Simulation summary

Calculations on alpha-B (under biaxial strain of -1.6% in the (10-10) plane) with LDA yield a CBM effective mass of 2.27 m_0. When unstrained B (β-rhombohedral, R-3m) is measured, the electron mass is 4.5 m_e. With r2SCAN, we obtain for HfZr3N4 (P-6m2, hexagonal) an electronic DOS in a window of about ±0.2 eV centered on the Fermi energy of 0.285 states/eV per atom, an arithmetic mean of the Voigt and Reuss shear moduli of 161.5 GPa, a polycrystalline Young's modulus (Hill) of 402.2 GPa, a c11 of 517.1 GPa, a c12 of 146.4 GPa and a c13 of 121.7 GPa.